titanium carbide in Fm-3m, No. 225, O hopping between interstitial positions, O on the C site with that atom kicked out in the ground state, at the highest saddle point for 3D diffusion, where O has 4 C and 4 Ti neighbors; r²SCAN; lower vibrational energy ħω of O perpendicular to the migration path (host atoms fixed) 71 meV; higher O vibrational frequency ħω normal to the jump path in a rigid host lattice 71 meV
bare amorphous InGaZnO4, reaction WF6 → WF5* + F* (dissociative adsorption), 1.16 nm² cell; r2SCAN+rVV10 (remark: one patch of a glass that a learned potential made; other bonds change too; charges from the smooth valence density); Bader charge summed over the atoms from the gas phase, transition state -0.47 e
a free-standing (101) film of 6 cation layers cut from tetragonal (P42/nmc) HfO2, indexed on a 3.6 × 3.6 × 5.2 Å cell, with 2 H2O taken up on each face, doped with 1 Al for Hf and 1 interstitial H per 45 Å² cell, dopants in the middle layers; r2SCAN+rVV10 (remark: not checked against measurements; the doped film is only metastable; sensitive to the arrangement of H; its sign can depend on which middle layer the dopants took); change with doping in E_vac(high) − E_vac(low), with high and low denoting the faces as ranked before doping 0.20 eV
a shorted capacitor of polar (Pca21) Hf0.5Zr0.5O2 (001) between Si-ended WSi2(001) electrodes, 8 cation planes thick, ordered alloy, tetragonal WSi2 strained to fit the film, abrupt single-domain model, polarization counted from cubic fluorite; RPBE on r2SCAN+rVV10 geometries (remark: the same calculation in r2SCAN+rVV10 missed its lab check; includes any change in the interface's bonding); Φn(P away from electrode) − Φn(P toward electrode) -0.88 eV
Al7BN8 in Cm, Mn on Al's site, an ordered alloy, on the 4b site with 4 N neighbours at a mean 1.90 Å; r2SCAN with HSE06 band edges (remark: this method missed its lab check on levels); zero-phonon transition energy for hole capture by the q = -1 defect 2.63 eV; lattice reorganization energy λ (h⁺ capture, initial q = -1) 0.71 eV; ⟨ħω⟩ (h⁺ capture, initial q = -1) 78 meV; lower bound on the electron–phonon coupling strength (Huang–Rhys S) for hole capture at defect charge -1 9.1; crossing-point barrier for nonradiative multiphonon hole capture by the center in charge state -1 1.30 eV; FWHM at room temperature of the luminescence from hole capture by a centre of charge -1 0.58 eV
decomposition of chemisorbed OH into hydrogen and oxygen adatoms on Ir(211) pre-covered with 9.1 oxygen atoms per nm², 1.09 nm² surface supercell; rev-vdW-DF2 (remark: this method missed its lab check on clean surfaces' barriers; the layer rearranges into a lower form than its reference; the layer rearranges into a higher form than its reference, and a lower one may exist; the layer has a lower arrangement that the search missed; the search may have missed a lower arrangement of the layer); reverse Ea relative to isolated adsorbed products 0.60 eV
La solute at the Σ5(310)[001] STGB in fcc Cu, Γ = 1/0.81 atoms/nm²; RPBE (remark: the same calculation in r2SCAN missed its lab check); E_seg at the most favorable segregation site, relative to a substitutional site in bulk Cu (negative if bound) -2.33 eV
a 4-atom Co cluster on bare cubic TaN(100), distorted, lowest form found, unreacted with the surface; r2SCAN+rVV10 (remark: this method missed its lab check; the intact adatom is only metastable; the slab's magnetism may be an artefact; a soft, vacancy-free slab, unlike the real crystal; the flat form isn't level); average adatom–adatom binding energy per atom of the cluster, isolated-adatom reference (positive = attractive) 0.66 eV; energy cost of splitting off one atom as an isolated adatom 0.78 eV